Computed values

GdPd2O4 [I4_1/a, tetragonal], neutral O vacancy, 28-atom cell by r2SCAN meta-GGA => D(E) averaged from about 0.4 eV below to about 0.4 eV above EF 0.381 states/eV per atom, spin polarization near the Fermi level 2.70 %, total spin moment per cell 27.91 μB, largest on-site spin moment 6.933 μB
Zr3PtCu2Al3 [P31m], neutral Cu vacancy, 27-atom cell by DFT (PBEsol) => D(E) averaged from about 0.4 eV below to about 0.4 eV above EF 0.629 states/eV per atom
CuCrO4 [C2/c], neutral Cu vacancy, 36-atom cell by r2SCAN meta-GGA (remark: doubtful: the average over energy may be far from the value at the Fermi level itself, and can even change the other way) => D(E) averaged from about 0.4 eV below to about 0.4 eV above EF 0.239 states/eV per atom
MgNbRuNi [F-43m, cubic] by revTPSS => D(E) averaged from about 0.4 eV below to about 0.4 eV above EF 0.770 states/eV per atom
Ca3Cu3Zn8 [C2/m, monoclinic] by r2SCAN meta-GGA => D(E) averaged from about 0.4 eV below to about 0.4 eV above EF 0.399 states/eV per atom
A15 V3Au [Pm-3n, cubic], Ti-for-Au substitution, 1 in 8 by DFT (PBEsol) => D(E) averaged from about 0.4 eV below to about 0.4 eV above EF 1.296 states/eV per atom
La2ZnO2 [I4/mmm], C substituting for O, 1 in 10 by SG4 => D(E) averaged from about 0.4 eV below to about 0.4 eV above EF 0.415 states/eV per atom
CoPd3Si4 [Pm], Al substituting for Co, 1 in 4 by WC => D(E) averaged from about 0.4 eV below to about 0.4 eV above EF 0.303 states/eV per atom
Sc6P3As2Sb [P-1, triclinic], Sr-for-Sc substitution (next to 2 As, 3 P and 1 Sb), 1 in 18 by r²SCAN+SOC => D(E) averaged from about 0.4 eV below to about 0.4 eV above EF 0.159 states/eV per atom
Ti6PtSn [Pm-3, cubic], neutral Sn vacancy, 32-atom cell by HSE06 hybrid DFT => D(E) averaged from about 0.4 eV below to about 0.4 eV above EF 0.717 states/eV per atom
ordered Zr0.5Ti1.5Ge [I4mm, tetragonal], neutral interstitial N atom, 30-atom cell by DFT (PBEsol) => D(E) averaged from about 0.4 eV below to about 0.4 eV above EF 0.846 states/eV per atom
MgFeBi2O6 [R3, rhombohedral] by r2SCAN meta-GGA => D(E) averaged from about 0.4 eV below to about 0.4 eV above EF 0.228 states/eV per atom, spin polarization near the Fermi level 98.66 %, largest on-site spin moment 3.348 μB